When the (10-10) surface of Zr2InC MAX phase (space group P63/mmc) is calculated with r2SCAN, the surface energy per unit area is 1.76 J/m^2.
When AlNaP2S6 (space group Fdd2) is calculated with r2SCAN, the hole polaron level depth (ε_pol − E_VBM) is 0.88 eV and the E_ST(h⁺) is 0.17 eV.
When ZnCd2Te2Se (space group Cc) is calculated with r²SCAN+rVV10, the net magnetization is 0.00 μB/atom.
When the (011) surface plane of GaK3Te3 (space group P21/c) is calculated with r²SCAN+rVV10 (remark: perhaps lowered by a distortion), the surface energy per unit area is 0.30 J/m^2.
We ran r²SCAN+U on a neutral missing nickel atom (V_Ni) in NiMg3O4 (space group R-3m) and found that its total magnetic moment difference (cell with one vacancy minus perfect cell) is -4 Bohr magnetons.
We ran r²SCAN0 on TiZnF6 (space group R-3) and found that its computed bandgap energy is 7.86 eV.
Experiment gives MnS (Fm-3m) a formation enthalpy of -49.5 kcal/mol (α, 298 K). When α-MnS (space group Fm-3m) is calculated with r²SCAN+U+rVV10, the formation enthalpy is -1.11 eV atom⁻¹.
When SnBeP2 (space group I-42d) is calculated with HSE06+D3, the net magnetization is 0.00 μB/atom.
When Ti4FeS8 (space group C2/m) is calculated with r2SCAN, the maximum local moment m_max is 3.16 Bohr magnetons, the μ_0M_s is 0.12 T, the absolute DOS spin polarization at E_F is 54 % and the ferromagnetic stabilization energy relative to the lowest competing magnetic order is 5.6 meV per magnetic atom.
We ran PET-MAD on the (100) surface plane of SnNiLi2O4 (space group I-4m2) and found that its E_ads(NH3, molecular) (MLIP energies and geometries) is -0.92 eV.
We ran an optimally tuned hybrid (PBE-based, with a spin-orbit correction) on WBi2O6 (space group C2/m) and found that its min. direct gap minus E_g (optimally tuned hybrid DFT) is 0.29 eV.
We ran RPBE on the (110) surface plane of NiMo2P (space group C2/m) and found that its energy of hydrogen adsorption with the revised Perdew–Burke–Ernzerhof (RPBE) functional is -0.57 eV.
We ran r2SCAN on Ti3V2Si3 (space group P63/mcm) and found that its atomic volume is 14.3 Å3/atom.
We ran the study of a defect in DD-RSH-CAM (with r²SCAN+rVV10's lattice and size correction) on a zinc interstitial (Zn_i) in GaIn2BiS6 (space group P21/m) and found that its depth of the defect donor level below the conduction band edge (DD-RSH-CAM functional) is 0.87 eV and its DD-RSH-CAM depth of the defect's deepest level from the nearer band edge is 0.87 eV.
We ran HSE06+D3 on BeK4As2 (space group R-3m) and found that its computed min. direct gap is 1.81 eV, its computed E_g (with SOC) is 1.73 eV, its density is 2.34 g/cm³ and its energy relative to the most stable decomposition products is -17 meV atom⁻¹.
We ran r2SCAN on NbHf15O32 (space group P1) (remark: the magnetic order is undecided) and found that its net magnetization is 0.02 μB/atom.
We ran r2SCAN on the (0001) surface plane of Pb2Ti6O (space group P-3m1) and found that its molecular CH4 adsorption energy (DFT, r2SCAN) is -0.06 eV.
When Cd(HF2)2 (space group Fddd) is calculated with HSE06, the computed min. direct gap is 7.32 eV and the computed E_g (with SOC) is 7.19 eV.
When In24AuAs7Se24 (space group P1) is calculated with HSE06, the computed bandgap energy is 1.04 eV.
When OsCoV (space group P63/mmc) is calculated with r2SCAN, the density is 13.49 g/cm³, the energy relative to the most stable decomposition products is 54 meV atom⁻¹, the E_coh per atom is 6.01 eV atom⁻¹ and the DOS at the Fermi level is 0.50 per eV per atom.
We ran HSE06 on PrTlTe2 (space group R-3m) (remark: 4f levels left out) and found that its computed bandgap energy is 0.95 eV.
We ran r²SCAN for the defects, against the other code's G0W0 band edges on M'-TaYO4 and found that its p-type Fermi-level pinning energy relative to the G₀W₀ valence band maximum is 1.61 eV and its n-type doping limit below the G0W0 CBM is 0.54 eV.
When Hf3AlN (space group Cmcm) (face: (0 1 0), rich: Al) is calculated with r2SCAN, the E_surf of the energetically preferred (010) termination in the Al-rich limit is 2.11 J/m^2.
When AlAg5 (space group P-62m) is calculated with r2SCAN, the density is 9.31 g/cm³, the energy relative to the most stable decomposition products is 24 meV atom⁻¹, the E_coh per atom is 3.02 eV atom⁻¹ and the DOS at the Fermi level is 0.23 per eV per atom.